Simulation summary

We ran GFN1-xTB (tight binding) on AlB₃N₄ in Amm2, no. 38 (under 2 GPa pressure) and found that its conduction-band effective mass is 1.18 m₀. We ran GLLB-SC on SnSi2O6 in C2/c and found that its conduction-band effective mass is 0.54 m₀. We ran PBE+D4 on KH₃F₄ in R-3c, no. 167 and found that its conduction-band effective mass is 0.61 m₀. We ran r²SCAN on Si2GeO6 in C2 and found that its conduction-band effective mass is 0.52 m₀. When Sb₂AlP₂As in Cm, no. 8 is calculated with PBE+D3(BJ) (remark: doubtful: the gap is so narrow that the bands may be inverted), the conduction-band effective mass is 0.36 m₀. When a free-standing 2D crystal of Sn₂Ge₂Se₅S₃ is calculated with GGA-PBEsol, the conduction-band effective mass is 0.36 m₀. We ran GGA-PBEsol on MgSiN2 in R3m and found that its conduction-band effective mass is 0.27 m₀. We ran LDA on Ge2ZnO3 in C2/m (remark: doubtful) and found that its conduction-band effective mass is 0.79 m₀.